RPBE//r2SCAN+rVV10 gives the reaction O-V(C5H5)* + H2O → O-V(OH)* + CpH (co-reactant's ligand exchange; following O-H* + VCp2 → O-V(C5H5)* + CpH; the grafted V is bonded to one O and one OH of the surface) on OH-terminated α-cristobalite SiO2(101), 4.9 single SiOH/nm² (1.63 nm² surface cell) (remark: r2SCAN+rVV10 missed its lab check on barriers; a lower path may exist) a surface reaction barrier from the adsorbed reactant, E_act of 1.23 eV, a TS energy vs. separated reactants of 0.88 eV, a reverse activation energy from an intermediate of 0.92 eV and an overall reaction barrier, maximum energy rise from any state to a subsequent state, including product desorption of 1.23 eV.
r2SCAN with HSE06 band edges predicts that the Al_Hf defect in HfO2 (hafnium(IV) oxide) (space group P4_2/nmc, No. 137) (dopant-favourable growth limit, (Δμ_Al, Δμ_Hf) = (-6.62, -9.07) eV with respect to the elements) (remark: not checked against measurements) has a defect formation energy at the valence band maximum (q = +1) of 0.57 eV.